ωB97M-V//ωB97X-D3(BJ) run on the gas-phase dissociative electron attachment e⁻ + V(tBu)Cl3 → V(tBu)Cl2 + Cl⁻ (remark: not checked against measurements) finished: thermochemical threshold at 0 K = -0.26 eV
PBE0-D3(BJ)//ωB97X-D3(BJ) run on gas-phase reaction Nb(CH(CH3)2)Cl₄ + e⁻ → NbCl₄ + CH(CH3)2⁻ (remark: not checked against measurements) finished: thermochemical threshold at 0 K = 1.76 eV
r2SCAN-D4//ωB97X-D3(BJ) run on gas-phase dissociative ionization e⁻ + Pt(OH)(Me-amd) → Pt(Me-amd) + OH⁺ + 2 e⁻, Me-amd: N,N'-dimethylacetamidinato (remark: not checked against measurements) finished: thermochemical threshold at 0 K = 17.35 eV
r2SCAN-D4//ωB97X-D3(BJ) run on gas-phase ion-pair formation e⁻ + BH(NMe2) → BH⁻ + NMe2⁺ (rearranged) + e⁻ (remark: not checked against measurements) finished: thermochemical threshold at 0 K = 10.42 eV
CCSD(T)//ωB97X-D3(BJ) run on gas-phase dissociative ionization e⁻ + BCl3(PMe3) → BCl3⁺ + PMe3 + 2 e⁻ (remark: not checked against measurements) finished: thermochemical threshold at 0 K = 12.81 eV
B2GP-PLYP-D3(BJ)//ωB97X-D3(BJ) run on gas-phase dissociative ionization e⁻ + PtHMe(cod) → PtHMe⁺ + cod + 2 e⁻, cod: 1,5-cyclooctadiene (remark: not checked against measurements) finished: thermochemical threshold at 0 K = 11.54 eV
B2GP-PLYP-D3(BJ)//ωB97X-D3(BJ) run on the gas-phase dissociative ionization e⁻ + Hf(OMe)4(thf) → Hf(OMe)3(thf) + OCH3⁺ (rearranged) + 2 e⁻, thf: tetrahydrofuran (remark: not checked against measurements) finished: thermochemical threshold at 0 K = 12.35 eV
ωB97M-V//ωB97X-D3(BJ) run on gas-phase dissociative electron attachment e⁻ + SbCl3(SMe2) → SbCl2(SMe2) + Cl⁻ (remark: not checked against measurements) finished: thermochemical threshold at 0 K = -0.18 eV